DFT results

r2SCAN+rVV10 gives the ligand transfer F* + ZrCl4 → Cl* + ZrFCl3, which hands Cl to a top Zn atom (originally bonded to 4 F and 1 O) on F-terminated wurtzite ZnO(10-10) with 11.9 F/nm² (1.34 nm² surface cell) (remark: the surface is metastable, as it has a lower form) a length of the Cl–Zn bond formed in the reaction, in the product geometry of 2.26 Å.